Computed values

Q: What does SevenNet-0 (machine-learned potential) give for CaIn2O4 (space group Fd-3m) (-1.2% biaxial strain in the (001) plane)?
A: The E(ε) − E(0) is 1.447 meV/atom and the direction-averaged in-plane stress σip (positive for tension) is -1.328 GPa.

Q: What does GFN1-xTB (tight binding) give for In5GaP5As (space group P3m1) (-1% biaxial strain in the (11-20) plane)?
A: The E(ε) − E(0) is 1.734 meV/atom and the direction-averaged in-plane stress σip (positive for tension) is -1.097 GPa.

Task: estimate the PBEsol+D3(BJ) result for 6H-SiC (space group P63mc) (+0.5% biaxial strain in the (10-10) plane).
Answer: E(ε) − E(0) 0.844 meV/atom and direction-averaged in-plane stress σip (positive for tension) 2.765 GPa

Q: What does r2SCAN give for cooperite (PtS) (-0.5% uniaxial strain along [100])?
A: The E(ε) − E(0) is 0.241 meV/atom and the σ (uniaxial, tension positive) is -0.826 GPa.

Q: What does SevenNet-0 (machine-learned potential) give for intermetallic NbRu2Al (space group Fm-3m) (-0.8% uniaxial strain along [001])?
A: The E(ε) − E(0) is 0.421 meV/atom and the σ (uniaxial, tension positive) is -1.137 GPa.

Q: What does PBEsol+D3 give for indium gallium phosphide (InGa2P3) (space group I-4m2) (+2.4% biaxial strain in the (001) plane, other dimensions held)?
A: The E(ε) − E(0) is 13.34 meV/atom and the direction-averaged in-plane stress σip (positive for tension) is 3.931 GPa.

Task: estimate the MACE-MPA-0 (machine-learned potential) result for InAl3N2As2 (space group P3m1) (+2.4% shear strain between [1-100] and [11-20]).
Answer: E(ε) − E(0) 0.750 meV/atom and shear stress 0.562 GPa

Q: What does PBEsol give for sodium silver scandium chloride (NaAg2ScCl6) (space group R-3) (+1% uniaxial strain along [1-100])?
A: The E(ε) − E(0) is 0.189 meV/atom and the σ (uniaxial, tension positive) is 0.260 GPa.